| Compound | Space group | Theory | Remark | E_f [eV/atom] | expt. |
|---|---|---|---|---|---|
| Na2LiAgAu2C6 | C2 | r2SCAN+D4 | doubtful: it includes the strain energy of another functional's geometry | 0.26 | - |
| MnFe2Ru | I4/mmm | OFR2 | - | 0.21 | - |
| HgMg3Se4 | #38 | TM | - | -0.96 | - |
| Pd2Si | #225 | optB86b-vdW | - | -0.58 | Pd2Si (P-62m): formation enthalpy = -240.2 kJ/mol |